| Crystal | Symmetry | Case | Theory | Density of states within about 0.4 eV of the Fermi level [states/eV per atom] |
|---|---|---|---|---|
| Ba2TiRuO6 | #123 | - | r²SCAN | 0.356 |
| PtPd3Se8 | #12 | V_{Pd}⁰ defect (site 1 of 2), 36-atom cell | r2SCAN+rVV10 | 0.350 |